Calculated properties

| formula | symmetry | method | result |
|---|---|---|---|
| KH | P63/mmc, hexagonal | HSE06 | calculated electronic band gap 4.2 eV |
| AgNi4Sn | F-43m | r2SCAN | ΔEf 0.1 eV per atom |